[rev-vdW-DF2//r²SCAN+rVV10] Ge(100)-(2×1), with one H on each dimer atom, etch step F2(g) → F (on a further Ge) + F (on the site's own Ge), with none of the surface's bonds parted, though Ge-Ge is stretched to 3.0 Å (the first reaction of F2 near the Ge-Ge back bond of (*Ge)2(*GeH)GeH), 1.28 nm² cell (remark: not checked against measurements): energy of the product state with respect to the non-interacting reactants = -4.47 eV
[optB88-vdW//rev-vdW-DF2] the reaction Rh(cod)(Cp)* → Rh(Cp)* + cod* on Rh(100), cod: 1,5-cyclooctadiene (remark: this method puts whole depositions too far uphill): energy of reaction with all species adsorbed separately = -1.74 eV
[optB88-vdW//rev-vdW-DF2] reaction AlH2(Me-amd)* → AlH(Me-amd)* + H* on Al-terminated NiAl(100), Me-amd: N,N'-dimethylacetamidinate (remark: this method puts whole depositions too far uphill): energy of reaction with all species adsorbed separately = 0.06 eV
[r²SCAN+rVV10] H/Si0.5Ge0.5(100)-(2×1) at a coverage of one H on each dimer atom, etch step (*Si)Ge(OH)3 + H2O(g) + H2O(g) → *SiH + Ge(OH)4(g) + H2O(g) (H2O breaking the last Ge-Si back bond, with a second H2O as the proton's relay; once the site has reacted with 2 H2O), at the Ge atom initially coordinated to three O at 1.78, 1.79 and 1.80 Å and one Si at 2.40 Å, breaking the 2.40 Å bond, 1.22 nm² supercell (remark: not checked against measurements; may include the relief of strain in an etched pit; one random arrangement of the alloy): reaction energy ΔEr (free reactants → free products) = 0.06 eV, reaction energy before product desorption (relative to isolated reactants) = -0.95 eV, energy cost of releasing both volatile products from the surface into the gas phase = 1.01 eV
[r²SCAN+rVV10//rev-vdW-DF2] reaction Ru(Me-amd)2(CO)2* + H* → Ru(Me-amd)(CO)2* + HMe-amd* on Ru(0001), HMe-amd: N,N'-dimethylacetamidine, Me-amd: N,N'-dimethylacetamidinate (remark: this method puts whole depositions too far uphill; a ligand is bound by another atom than usual): energy of reaction with all species adsorbed separately = -0.21 eV
[optB88-vdW//rev-vdW-DF2] reaction MoCp2* + H* → Mo(Cp)* + CpH* on Si-terminated hexagonal MoSi2(10-11) (remark: this method puts whole depositions too far uphill; the surface itself rearranges): energy of reaction with all species adsorbed separately = -0.28 eV
[r²SCAN+rVV10//rev-vdW-DF2] dissociation of adsorbed CH3OH to adsorbed CH3 and OH on the Ir(211) surface with CH2CHCH2 preadsorbed at a coverage of 1.8 nm⁻², A = 1.09 nm² (remark: not checked against measurements): energy of reaction with all species adsorbed separately = -1.27 eV
[ωB97M-V//r²SCAN+rVV10] amorphous SiO2 with a surface OH concentration of 4.1 per nm², reaction O-H* + O-Sb(NMe2)2* → (O)2Sb(NMe2)* + HNMe2 (later ligand exchange; following O-H* + Sb(NMe2)3 → O-Sb(NMe2)2* + HNMe2; the grafted Sb is bonded to one O of the surface), surface supercell of 1.45 nm² (remark: not checked against measurements; may be largely strain; one patch of a glass that a learned potential made): ΔE_rxn (separated products) = 0.83 eV, energy change of reaction up to the adsorbed products = 0.00 eV, desorption energy of the volatile product = 0.83 eV
[r²SCAN+rVV10//rev-vdW-DF2] the reaction Al(C2H5)3Cl* + RuCl(CO)3* → Al(C2H5)2Cl* + Ru(C2H5)Cl(CO)3* on Al/Ru-terminated RuAl(110) (remark: this method puts whole depositions too far uphill; a bond is so stretched that an adsorbate may be little more than its pieces; a ligand is bound by another atom than usual; the slab's lower magnetic state isn't used): energy of reaction with all species adsorbed separately = -1.22 eV
[optB88-vdW//rev-vdW-DF2] the reaction CH3C(CH)NCHCH* → CH3CCH* + CHCHN* on Ni/Si-terminated NiSi(010) (axes b < a < c) (remark: not checked against measurements): energy of reaction with all species adsorbed separately = -0.10 eV
[optB88-vdW//rev-vdW-DF2] forward step dmap* + CH3CH2OH* → Hdmap* + CH3CH2O* on copper(111), Hdmap: 1-dimethylamino-2-propanol, dmap: 1-dimethylamino-2-propoxide (remark: not checked against measurements): energy of reaction with all species adsorbed separately = 0.19 eV
[r²SCAN+rVV10//rev-vdW-DF2] the reaction Al(dmap)Cl2* → Al(dmap)Cl* + Cl* on Al/Cu-terminated η2-CuAl(001) (axes b < c < a), dmap: 1-dimethylamino-2-propoxide (remark: this method puts whole depositions too far uphill): energy of reaction with all species adsorbed separately = 0.01 eV